Calculated properties

formula; system; method; remark; ionization potential [eV]
CoTeI; neutral I vacancy in a sheet, 36-atom cell; r2SCAN; doubtful; 4.75